Formula & Symmetry & Case & Method & Remark & Result \\
\hline
SrPtSb & P-6m2 & (11-20) surface, 4.5 Å film & GGA-PBEsol & doubtful & density of states within about 0.2 eV of the Fermi level 0.765 states/eV per atom \\
Pd$_2$In$_3$ & #164 & yttrium atom occupying a palladium lattice site, 16.7% Y substitution & r2SCAN+rVV10 & - & density of states within about 0.4 eV of the Fermi level 0.374 states/eV per atom \\
Y$_5$Sc$_4$In$_4$ & #2 & hafnium atom occupying a scandium lattice site, substitution level 1/8 & r²SCAN & - & density of states within about 0.4 eV of the Fermi level 0.929 states/eV per atom \\
(001)-oriented Pd$_8$InGa$_2$ surface & #71 & 18.2 Å slab & r²SCAN & - & density of states within about 0.2 eV of the Fermi level 0.365 states/eV per atom \\
CsCdAs & - & (100)-oriented slab, ~9 Å thick, indexed on the ordered crystal's axes, outermost As replaced by Sb & r²SCAN & - & ionization potential 2.97 eV \\
Cu7Zn & Fm-3m & - & r²SCAN & - & lattice constant a 7.201 Å \\
LiVF6 & C2/m & (010) surface, 10.8 Å film & GGA-PBEsol & - & ionization potential 9.49 eV \\
Ga$_2$SnTe & #122 & - & PET-OMat-S (machine-learned potential) & - & volume 31.4 Å³ per atom \\
(110)-oriented KTlCl$_2$ surface & #225 & 8.0 Å slab & LDA & - & electron affinity 2.82 eV \\
Y4SnC2Bi & P-6m2 & - & MACE-MPA-0 (machine-learned potential) & - & elastic constant C44 36.87 GPa; Poisson's ratio (Hill average) 0.272; longitudinal speed of sound in a polycrystal 4.439 km/s; transverse speed of sound in a polycrystal 2.485 km/s; elastic Debye temperature 290.4 K \\
BaRhIrSn$_2$ & #129 & neutral iridium on the rhodium site, relative to the pure elements, supercell of 30 atoms & MS-PBEl & doubtful: it includes the strain energy of another functional's geometry & formation energy 0.61 eV \\
SrGeSe$_3$ & #12 & - & r2SCAN+D3(BJ) & doubtful: it includes the strain energy of another functional's geometry & formation energy -1.09 eV per atom \\
Sc$_4$PSe$_2$S & #10 & chlorine atom occupying a sulfur lattice site, substitution level 1/4 & GGA-PBEsol & - & substitution energy 1.51 eV \\
(11$\bar{2}$0)-oriented NaZr$_2$AsTe$_2$ surface & #166 & 7.9 Å slab & rMS-RPBEl & doubtful: it includes the strain energy of another functional's geometry & surface energy 0.65 J/m² \\
infinite-layer SrCuO$_2$ & #123 & tungsten atom occupying a copper lattice site, substitution level 1/8 & GAM & doubtful: it includes the strain energy of another functional's geometry & substitution energy -2.44 eV \\
(10$\bar{1}$0)-oriented RhCo$_2$NiAl$_4$ surface & #166 & 3.5 Å slab & r²SCAN & - & net magnetic moment 0.23 μB per atom \\